First-principles data

Crystal & System & Theory & Remark & Result \\
\hline
α-quartz SiO2(0001) with 9.7 F per nm² and adsorbed HfCl4 & molecularly adsorbed at 0.70 per nm² & HSE06-D3//r²SCAN+rVV10 & not checked against measurements & Ead (negative values indicate attraction to the surface) -0.49 eV \\
InCl3 on Si(100)-(2×1) where every dimer carries one OH on one atom and one H on the other, the OH always on the same side of the row & molecularly adsorbed at 0.85 per nm² & RPBE-D3//r²SCAN+rVV10 & not checked against measurements; counts from the monomer, though the vapour can be largely dimers & Ead (negative values indicate attraction to the surface) -1.15 eV \\
AsH3 adsorbed on hydroxylated anatase TiO2(001), with 4.7 terminal OH per nm² & coverage 0.78 per nm², intact & ωB97M-V//r²SCAN+rVV10 & not checked against measurements; the real surface's reconstruction is left out & Ead (negative values indicate attraction to the surface) -0.32 eV \\
SiH3Cl adsorbate on the silicon-terminated (111) face of CoSi2 already covered by 16.1 additional silicon atoms per square nanometer & slab cell with a surface area of 1.12 nm² & optB88-vdW//rev-vdW-DF2 & the same calculation in rev-vdW-DF2 missed its lab check on clean surfaces & adsorption energy, with more negative values meaning stronger binding -0.33 eV; change in E_ads with respect to the pristine surface (positive = less strongly bound) 0.03 eV \\